Compound	Symmetry	Case	Functional	Result
MgLa2CoCd	P4/mmm	-	PBEsol+DMFT	maximum long-time d-shell magnetic moment in the paramagnetic phase 0.076 μB; maximum equal-time d-shell moment 1.337 μB; quasi-particle mass in units of the bare band mass 1.058
C1 Sc2	P-3m1	-	SOGGA	volume per atom 17.5 Å³ per atom
As1 P1 S4 Sc6	Pmmn	superlattice, 2/2 stacking	DFT (PBEsol)	average DOS within approximately ±0.4 eV of the Fermi level 0.421 states/eV per atom
Ge1 S2 Sc4 Sn1	P2/c	superlattice, 2/2 stacking	DFT (PBEsol)	volume per atom 19.3 Å³ per atom